The (0001) surface plane of CuNiPt₂ in R-3m, No. 166 was studied in RPBE, where its RPBE-calculated hydrogen adsorption energy ΔE_H* equals -0.23 eV. Ga₂GePd₄Rh in Pbam, No. 55 was studied in RPBE (remark: −0.22 eV on another face), where its RPBE-calculated hydrogen adsorption energy ΔE_H* equals -0.43 eV. The (11-20) surface plane of BMg₃Pt₅ in P-62m, No. 189 was studied in RPBE, where its RPBE-calculated hydrogen adsorption energy ΔE_H* equals -0.57 eV. Within RPBE, the (110) surface plane of Heusler Cu₂InTi in Fm-3m, No. 225 (slab: large) is found to have a RPBE-calculated hydrogen adsorption energy ΔE_H* of -0.49 eV. BiLa₂Sb in P4/mmm, No. 123 (slab: large) was studied in RPBE, where its RPBE-calculated hydrogen adsorption energy ΔE_H* equals 0.71 eV, its CO adsorption energy (RPBE) equals -0.33 eV and its RPBE-calculated ΔE_ads(H) − ΔE_ads(CO) equals 1.04 eV. The (116) surface plane of As₄In₃Te₂Zn₃ in P-4m2, No. 115 was studied in RPBE (remark: relaxed again to a volume 9% larger than its try's), where its RPBE-calculated hydrogen adsorption energy ΔE_H* equals -0.89 eV, its OH adsorption energy (RPBE) equals -0.25 eV and its RPBE-calculated ΔE_ads(H) − ΔE_ads(OH) equals -0.63 eV. The (101) surface plane of IrRh₅Se₈ in P2/m, No. 10 was studied in RPBE, where its RPBE-calculated hydrogen adsorption energy ΔE_H* equals 0.14 eV, its RPBE-calculated sulfur adsorption energy ΔE_S* equals 0.74 eV and its DFT-RPBE ΔΔE_ads(H − S) equals -0.60 eV. Within RPBE, the (10-12) surface plane of AuErSn in P6₃mc, No. 186 is found to have a RPBE-calculated hydrogen adsorption energy ΔE_H* of -0.32 eV, a RPBE-calculated sulfur adsorption energy ΔE_S* of -2.25 eV and a DFT-RPBE ΔΔE_ads(H − S) of 1.93 eV. The (11-20) surface plane of Be₃Ir₅Si₂ in R-3m, No. 166 was studied in RPBE, where its RPBE-calculated hydrogen adsorption energy ΔE_H* equals -0.54 eV. The (010) surface plane of AgBiGa₄Ni₃Rh₂ in Cmcm, No. 63 was studied in RPBE, where its RPBE-calculated hydrogen adsorption energy ΔE_H* equals 0.73 eV. Within RPBE, the (110) surface plane of LiPd₂ScTe₂ in P-4m2, No. 115 is found to have a RPBE-calculated hydrogen adsorption energy ΔE_H* of 0.49 eV. The (001) surface plane of Ba₁₀O₁₁Ru in Immm, No. 71 (slab: large) was studied in RPBE, where its RPBE-calculated hydrogen adsorption energy ΔE_H* equals -0.15 eV, its CO adsorption energy (RPBE) equals -0.73 eV and its RPBE-calculated ΔE_ads(H) − ΔE_ads(CO) equals 0.58 eV. The (110) surface plane of AgHgRhSn in F-43m, No. 216 was studied in RPBE (remark: relaxed again to a volume 8% larger than its try's), where its RPBE-calculated hydrogen adsorption energy ΔE_H* equals -0.03 eV. The (0001) surface of Ni6Cd2TlSn2 in R-3m was studied in RPBE, where its RPBE-calculated hydrogen adsorption energy ΔE_H* equals -0.67 eV. The (10-11) surface plane of nine-layer rhombohedral barium ruthenium trioxide was studied in RPBE, where its RPBE-calculated hydrogen adsorption energy ΔE_H* equals -0.62 eV, its CO adsorption energy (RPBE) equals -1.76 eV and its RPBE-calculated ΔE_ads(H) − ΔE_ads(CO) equals 1.14 eV. Within RPBE, the (0001) surface plane of Mg₂Rh₃Sb₂ in R3m, No. 160 is found to have a RPBE-calculated hydrogen adsorption energy ΔE_H* of -0.68 eV.